Computed values

HSE06+BSE run on Rb₂MgMnF₆ (space group P4/mmm, no. 123) (remark: not the ground state) finished: binding energy of the first direct exciton = 1.994 eV, n at 589 nm including e–h interaction = 1.472
G0W0+BSE run on Au₂SiO₃ (space group P2₁/m, no. 11) finished: binding energy of the first direct exciton = 0.718 eV, lowest dipole-allowed exciton energy = 2.312 eV
HSE06+BSE run on C8H14O6Se2 (space group P-1), on the lattice of C8H14O6S2 finished: binding energy of the first direct exciton = 2.764 eV, lowest dipole-allowed exciton energy = 3.758 eV, n at 589 nm including e–h interaction = 1.814
HSE06+BSE run on Mg₂TiSiN₄ (space group Pmn2₁, no. 31) finished: binding energy of the first direct exciton = 0.593 eV, n at 589 nm including e–h interaction = 2.406
HSE06+BSE run on CsI3 (space group R-3m) finished: binding energy of the first direct exciton = 2.495 eV, lowest dipole-allowed exciton energy = 2.257 eV
HSE06+BSE run on Sr₂AlNbO₆ (space group Fm-3m, no. 225), ε_biax = +2.25% in the (111) plane, all other strains zero finished: binding energy of the first direct exciton = 0.719 eV, n at 589 nm including e–h interaction = 2.191
HSE06+BSE run on palmierite-type Ba3Nb2O8 (space group R-3m), +0.5% biaxial strain in the (0001) plane finished: binding energy of the first direct exciton = 1.220 eV, lowest dipole-allowed exciton energy = 5.087 eV, n at 589 nm including e–h interaction = 1.989
HSE06+BSE run on SeO₂ (space group P4₂/mbc, no. 135), pressure: 3 GPa finished: binding energy of the first direct exciton = 0.712 eV, lowest dipole-allowed exciton energy = 4.479 eV, E_onset (α = 10 μm⁻¹) = 4.309 eV, spectral reflectance at 589 nm = 14.96 %, RI at 589 nm = 2.261; vs experiment: SeO2 (P42/mbc) at ambient pressure: refractive index = 1.76 (at 589 nm)
HSE06+BSE run on C₃H₇PO₂ (space group P-1, no. 2) finished: binding energy of the first direct exciton = 3.223 eV, lowest dipole-allowed exciton energy = 4.020 eV
HSE06+BSE run on YScO4 (space group Cm) finished: binding energy of the first direct exciton = 1.115 eV, lowest dipole-allowed exciton energy = 4.363 eV, n at 589 nm including e–h interaction = 2.119
HSE06+BSE run on ScAl6GaN8 (space group P3m1), +3.6% uniaxial strain along [0001], other dimensions held finished: binding energy of the first direct exciton = 0.608 eV, lowest dipole-allowed exciton energy = 3.588 eV, spectral reflectance at 589 nm = 15.18 %, RI at 589 nm = 2.277
HSE06+BSE run on SrO₂ (space group C2/c, no. 15) finished: binding energy of the first direct exciton = 2.423 eV, lowest dipole-allowed exciton energy = 4.651 eV, n at 589 nm including e–h interaction = 1.872